{"formula": "Cu", "sg": "Fm-3m, #225", "case": "pair of substitutional cobalt (replacing copper) and interstitial nitrogen atoms, 108-site cell, d_pair = 3.12 Å, 3 host neighbors in common, CN(N–Cu) = 6", "xc": "r2SCAN", "shortest N-Cu distance [Å]": 1.92}